First-principles data

tetragonal Ta₂Te (space group P4/nmm, no. 129), two-dimensional structure, 1 layer
functional: rev-vdW-DF2
density of states within about 0.2 eV of the Fermi level: 0.756 states/eV per atom

triclinic Mg₃ZnCl₈ (space group P1, no. 1)
functional: DFT-PBEsol
volume: 27.8 Å³/atom

cubic NbO (space group Pm3̄m, no. 221)
functional: DFT-PBEsol
formation energy: -2.14 eV/atom
experiment: formation enthalpy = -405.8 kJ/mol (298 K)

(112̄0) rhombohedral TaSiC₂ surface (space group R3m, no. 160), 8.0 Å film
functional: optB88-vdW
remark: doubtful: it includes the strain energy of another functional's geometry
surface energy: 2.08 J/m2

Si4Ge3Sn (space group Pmm2)
functional: DFT (LDA)
lattice constant a: 3.966 Å
lattice constant b: 3.968 Å
lattice constant c: 11.24 Å

(112̄0) trigonal Al₃N₂As surface (space group P3m1, no. 156), 6.5 Å film
functional: DFT-PBEsol
ionization potential: 4.56 eV

monoclinic TiSnPt₂S₂Se₆ (space group Cm, no. 8)
functional: DFT (LDA)
remark: doubtful: it includes the strain energy of another functional's geometry
formation energy: -0.56 eV/atom

hexagonal TiO₂ (space group P6₂22, no. 180), erbium atom occupying a titanium lattice site (ErTi), 1 in 9
functional: DFT (r2SCAN)
remark: doubtful: it includes the strain energy of another functional's geometry
substitution energy: 2.15 eV